- C1 Sc4 Se3 in I4/mmm: DFT (PBEsol) ΔE_f -1.38 eV/atom
- S4 Sb1 V1 in P2/m, two-dimensional crystal, 3-layer-thick film: rev-vdW-DF2 workfunction 5.88 eV
- N1 Y5 in R-3m, P_N defect, site fraction 1/4: DFT (r2SCAN) unit-cell edge length a 3.607 Å, unit-cell parameter c 44.97 Å, mean dopant–neighbour distance over the 6 closest atoms 2.641 Å, change in cell volume per atom 4.499 %
- (110)-oriented Ca1 Ni5 Sc4 surface in P4/mmm, 4.5 Å thick film: DFT (r2SCAN) workfunction 3.00 eV
- Pu2Rh2In in P4/mbm, (100) surface, 3.7 Å film: DFT (LDA) (remark: doubtful: it includes the strain energy of another functional's geometry) specific surface energy 1.61 J m⁻²
- Cs7NaTe8 in Cm: SG4 directionally averaged hole effective mass (harmonic mean) 0.576 m0, E_mix (ref. NaTe and CsTe, both Pbam) 17.93 meV/atom
- Al2 Se3 in P3m1: r2SCAN+D3(BJ) unit-cell edge length a 3.745 Å, unit-cell parameter c 9.403 Å
- Au2 Mg4 Zn1 in R-3m, Sn_Zn defect, site fraction 1/7: PET-MAD-S 1.6 (machine-learned potential) substitution energy E_sub 0.30 eV
- Hf1 La1 P2 in R-3m: DFT (PBEsol) density of states N(E) averaged over approximately E_F ± 0.4 eV 0.352 states/eV per atom
- As1 Cr1 Te1 in Pca2_1: SCAN+rVV10 magnetic moment 1.00 Bohr magnetons per atom
- (100)-oriented C4 Hf1 Nb2 V1 surface in I4/mmm, 6.6 Å thick film: hybrid DFT (HSE06) density of states N(E) averaged over approximately E_F ± 0.2 eV 0.305 states/eV per atom
- (001)-oriented Ba8 Cu1 Ga2 surface in C2/m, 15.0 Å thick film: vdW-DF3-opt2 density of states N(E) averaged over approximately E_F ± 0.2 eV 1.181 states/eV per atom
- (001)-oriented Re1 Te2 surface in Pa-3, 6.5 Å thick film: DFT (PBEsol) workfunction 4.01 eV
- Cd1 Pb1 Se8 Zn6 in P-42m, V_Zn (q = 0) defect (site 2 of 3), relative to the pure elements, supercell of 32 atoms: DFT (r2SCAN) formation enthalpy 1.85 eV
- Bi1 Mg1 Zn1, Sb_Bi defect in a sheet, site fraction 1/8: r2SCAN+SOC (remark: doubtful) workfunction 4.02 eV
- (100)-oriented Cl1 Eu1 F1 surface in P4/nmm, 6.0 Å thick film: DFT (r2SCAN) largest single-site spin moment (m_max) 6.872 μ_B
- In1 Pt1 Y2, thin (110)-oriented layer, ~10 Å thick, indexed on the ordered crystal's axes, outermost In replaced by Cd: DFT (PBEsol) calculated band-gap energy 0.00 eV
- (010)-oriented Al1 B1 Mn1 surface in C2/m, 4.4 Å thick film: DFT (r2SCAN) specific surface energy 2.07 J m⁻²
- open-framework Si (Si24) in Cmcm: DFT (LDA) calculated largest eigenvalue gap in the neighborhood of the Fermi level 0.464 eV, calculated HOMO-LUMO energy gap ΔE_HL 0.464 eV [expt.: band gap = 1.3 eV (open-framework Si24, quasidirect)]
- Al1 Co1 Hf1 in P31m, Hf_Al (q = 0) defect, 27-atom host supercell: DFT (PBEsol) density of states N(E) averaged over approximately E_F ± 0.4 eV 0.666 states/eV per atom
- Fe1 Ir5 in Cmmm, V_Ir (q = 0) defect (site 2 of 3), supercell size: 48 atoms, chemical potential limit: Ir-rich: DFT (r2SCAN) formation enthalpy 2.03 eV
- Al4 Ga4 S4 Se1 Te3 in P3m1: rev-vdW-DF2 cell volume per atom 25.6 A^3/atom
- LiCl in F-43m, (110) surface, 11.5 Å film: hybrid DFT (HSE06) calculated band-gap energy 7.18 eV [expt.: bulk LiCl (rock-salt, Fm-3m): band gap = 9.5 eV (approximate)]
- monoclinic NiWO4, Li_Ni defect, site fraction 1/4: DFT (PBEsol) (remark: not the ground state; doubtful: two programs disagree under PBEsol) total magnetization of the cell 5 μ_B